First-principles data

PBE+D3(BJ) predicts that GaCuSTe (R3m) (remark: doubtful: the gap is so narrow that the bands may be crossed or inverted) has a calculated smallest direct gap of 0.447 eV.